alpha-TiCl3 (R-3), Cd_Ti, 25% Cd by r2SCAN+D3(BJ) (remark: doubtful) -> average DOS within approximately ±0.4 eV of the Fermi level 0.388 states/eV per atom, spin polarisation near the Fermi level 54.34 %
ordered AlP0.4As0.4Sb0.2 (Imm2), neutral Sb_Al (next to 4 As), 30-atom cell by GGA-PBEsol -> calculated widest gap in the density of states around EF 0.283 eV, calculated energy of the lowest unoccupied state relative to the highest occupied state 0.000 eV
ordered Zr0.25Ti0.75O2 (I-42m) by GGA-PBE -> volume per atom 10.6 Å^3/atom
Cu3BrI2 (Imm2), (100)-oriented surface, 6.3 Å film by HSE06 -> VBM depth below vacuum 6.00 eV
Si2GeSn (P-6m2) by r²SCAN (remark: doubtful) -> average DOS within approximately ±0.4 eV of the Fermi level 0.094 states/eV per atom
SrPd2BiP (I4mm) by MACE-MPA-0 (machine-learned potential) -> volume per atom 22.4 Å^3/atom
Ta2NbSi6 (C222), (001)-oriented surface, 13.1 Å film by GGA-PBE (remark: doubtful: it includes the strain energy of another functional's geometry) -> γ_surf 2.44 J m⁻²
Ge2BiSb3Te8 (Cm) by r2SCAN+rVV10 -> calculated lowest direct band-gap energy E_dir 0.265 eV
ordered Ca0.75Sr0.25 (Pm-3m), (111)-oriented surface, 9.7 Å film by r²SCAN (remark: doubtful) -> average DOS within approximately ±0.2 eV of the Fermi level 1.522 states/eV per atom
Si2CGe (P3m1), (11-20) surface, 8.7 Å film by GGA-PBEsol -> γ_surf 0.83 J m⁻²
SnC3Si8 (Cm) by r²SCAN -> average DOS within approximately ±0.4 eV of the Fermi level 0.142 states/eV per atom, highest Gamma-point phonon wavenumber of the calculated cell 1026 cm-1
InSb, (100) film, about 14 Å thick by GGA-PBEsol -> average DOS within approximately ±0.2 eV of the Fermi level 0.479 states/eV per atom